{"compound": "amorphous phase of Ni2Si", "system": "quenched melt, initial moments set parallel", "method": "DFT (PBEsol)", "remark": "a learned potential made the glass", "shortest distance from Si to the nearest Si [Å]": 2.41, "shortest distance from Si to the nearest Ni [Å]": 2.15, "shortest distance from Ni to the nearest Ni [Å]": 2.32}